Simulation summary

Within DFT (PBEsol), antisite disorder in Al3Ti in I4/mmm (D022 structure, long-range order parameter 0.75, where 1 is ordered and 0 random, begun with parallel moments) (remark: relaxed without spin) is found to have a typical dNN(Ti–Ti) of 2.84 Å, a typical dNN(Ti→Al) of 2.72 Å and a typical dNN(Al–Al) of 2.73 Å.